Compound, Symmetry, Case, Theory, Remark, Result
tetragonal SrCdTl₂, No. 123, "wavelength: 532, thickness: 10", DFT-PBEsol, -, lowest of the three principal plasma energies 6.82 eV; reflectance (532 nm) 77 %; plasmonic FOM (−Re ε/Im ε) at 532 nm 1.70; L* 91; a* 0.00; yellowness (b*) 5
orthorhombic CNBr, No. 59, -, the Bethe-Salpeter equation for an X-ray absorption spectrum (on r2SCAN's bands), -, N K-edge XANES first-peak cross section (BSE) 10.224 Mb
MgPo, P63mc, -, DFT-HSE06, -, mean atomic volume 37 Å³ per atom
tetragonal AgGe₂SbTe₄, No. 123, -, r2SCAN+rVV10, -, mean absorption cross section per unit volume of a small sphere in water at wavelengths from 700 to 1350 nm 1.8 μm² per μm³; mean absorption cross section per unit volume of a small sphere in water at wavelengths from 400 to 700 nm 10.4 μm² per μm³
tetragonal SrAl₂Te₄, No. 97, -, r2SCAN+rVV10, -, incompressibility 29 GPa
hexagonal BaCu₂Zn₃, No. 191, -, DFT-r2SCAN, -, D_calc 6.88 g/cm3; energy relative to competing phases 87 meV per atom; E_coh per atom 2.48 eV/atom; density of states at the Fermi energy 0.53 per eV per atom
PdCd3, I4/mmm, -, DFT-r2SCAN, -, D_calc 9.93 g/cm3; energy relative to competing phases 17 meV per atom; E_coh per atom 2.08 eV/atom; density of states at the Fermi energy 0.27 per eV per atom
NaLi2TaS4, I-42m, -, DFT-r2SCAN, without LO-TO splitting, maximum zone-center phonon frequency (no LO-TO splitting) 438 cm^-1
tetragonal KW₂O₆, No. 83, "wavelength: 633, thickness: 10", DFT-r2SCAN, -, lowest of the three principal plasma energies 2.41 eV; median-to-maximum ratio of the plasma frequencies along the three principal axes 0.51; energy width ΔE of the transparent range above the lowest plasmon resonance 1.42 eV; reflectance (633 nm) 25 %; plasmonic FOM (−Re ε/Im ε) at 633 nm 0.00; L* 35
hexagonal SrPd₃B₂, No. 191, -, DFT-r2SCAN, -, magnetic moment per atom 0.0 μB/atom
Ba3TiO4(O2), P4/mmm, -, DFT-HSE06, -, calculated Eg (direct) 3.24 eV
orthorhombic aluminum orthoarsenate, No. 65, compare: structure, RPBE against the same structure, -, RPBE energy above the lower-energy polymorph in the attempt's report 144 meV per atom
KBaInAs2, Ima2, -, DFT-HSE06, -, calculated Eg (direct) 1.80 eV; D_calc 4.42 g/cm3
rhombohedral Ti₃N₂H₂, No. 166, -, linear response in PBEsol, -, electron-phonon coupling strength 0.37
In2SnGeSe2, R3m, -, r2SCAN+rVV10, -, calculated Eg (direct) 0.08 eV
orthorhombic potassium tribromide, No. 58, -, DFT-HSE06, -, calculated bandgap 3.2 eV
LiNbWO6, R3, -, DFT-HSE06, -, calculated bandgap 4.5 eV
orthorhombic yttrium orthotantalate, No. 36, -, "r2SCAN, of the electrons alone, at long wavelengths", -, refractive index (RI) 2.103; refractive index anisotropy (Δn) 0.066
monoclinic ordered HgI₁.₅Br₀.₅, No. 8, -, G0W0 with spin-orbit coupling, -, calculated bandgap 3.1 eV
monoclinic NaLuGeS₄, No. 4, -, "r2SCAN, at 0 K, by one route", -, Ps 3.2 μC/cm²
monoclinic CsRbAu, No. 12, -, DFT-r2SCAN, -, magnetic moment per atom 0.0 μB/atom
hexagonal BaNi₂Al₉, No. 191, -, "phonons alone in r2SCAN, at 300 K", -, mean free path of conduction electrons at room temperature with the r2SCAN meta-GGA 8.6 nm
elpasolite-type K₂NaGaF₆, No. 225, -, DFT-HSE06, -, calculated bandgap 8.7 eV
cubic MgZrRhTl, No. 216, -, DFT-HSE06, -, calculated bandgap 0.7 eV